Ta7NbN4 [P3m1], B substituting for N (site 4 of 4), 1 in 16 / r2SCAN meta-GGA / density of states within about 0.4 eV of the Fermi level: 0.413 states/eV per atom
hexagonal MgB2, scandium at the magnesium position, 1 out of 24 / BEEF-vdW / density of states within about 0.4 eV of the Fermi level: 0.221 states/eV per atom
Ti3Pt2PdZnIn2 [Amm2, no. 38], neutral zinc antisite on the titanium site (site 2 of 2), supercell size: 27 atoms / r2SCAN meta-GGA / density of states within about 0.4 eV of the Fermi level: 0.668 states/eV per atom
Cu3Sn [P63/mmc, no. 194] / SOGGA / density of states within about 0.4 eV of the Fermi level: 0.262 states/eV per atom
Nb4InGaC2 [P-6m2, no. 187], neutral vacant indium site, supercell size: 32 atoms / HSE12s / density of states within about 0.4 eV of the Fermi level: 0.376 states/eV per atom
SrAg3Al2 [Cmcm, no. 63], neutral nitrogen in an interstitial position, supercell size: 24 atoms / SCAN+rVV10 / density of states within about 0.4 eV of the Fermi level: 0.327 states/eV per atom
Zr6IrSb2 [P-62m, no. 189] / TPSS / density of states within about 0.4 eV of the Fermi level: 0.820 states/eV per atom
Ti5VC3 [Cmmm] / r2SCAN meta-GGA / density of states within about 0.4 eV of the Fermi level: 0.592 states/eV per atom
Sc3Si5 [P1, no. 1], neutral vacant silicon site (8-fold site), supercell size: 32 atoms / HSE06 hybrid DFT / density of states within about 0.4 eV of the Fermi level: 0.297 states/eV per atom
AuIn3SnSb [Pmm2, no. 25], germanium at the tin position, 1 out of 4 / HISS / density of states within about 0.4 eV of the Fermi level: 0.399 states/eV per atom
4Ha-TaSe2, cadmium at the tantalum position (site 3 of 3), 1 out of 12 / rVV10 / density of states within about 0.4 eV of the Fermi level: 0.632 states/eV per atom
Ca3TaNb3N8 [R-3m, no. 166], neutral vacant calcium site, supercell size: 30 atoms / HSE06 hybrid DFT / density of states within about 0.4 eV of the Fermi level: 0.183 states/eV per atom
BaCu3O4 [Pm-3n, no. 223] / DFT-LDA / density of states within about 0.4 eV of the Fermi level: 0.666 states/eV per atom
TiWPt2Al4 [Pmm2, no. 25] / HSE06 hybrid DFT / density of states within about 0.4 eV of the Fermi level: 0.370 states/eV per atom
ZrPd3 [Pm-3m, no. 221] / r2SCAN meta-GGA (remark: doubtful: the average over energy may be far from the value at the Fermi level itself, and can even change the other way) / density of states within about 0.4 eV of the Fermi level: 0.659 states/eV per atom
AuAs2F12 [P-1, no. 2], chlorine at the fluorine position (site 5 of 6), 1 out of 24 / HSE06+D3(BJ) / density of states within about 0.4 eV of the Fermi level: 0.020 states/eV per atom